Compound & Case & Method & Remark & Work function [eV] \\
\hline
(110) cubic UNi2Sn surface & 9.0 Å thin film & DFT (r2SCAN) & doubtful & 3.49 \\